{"formula": "a-InGaZnO4 (low density, 5.53 g/cc)", "case": "Zn atom (bonded to 4 O; 3.61 Å from the defect) at interstitial H (charge -1; as H on metal; nearest metals Zn at 1.7 Å, Zn at 1.9 Å, Zn at 2.1 Å, Ga at 2.7 Å and Zn at 2.7 Å)", "xc": "HSE06 on r²SCAN geometries", "remark": "such values missed their lab check; a learned potential made the glass; usually not the lowest form at this charge", "⁶⁷Zn NQCC (C_Q) [MHz]": 30.8}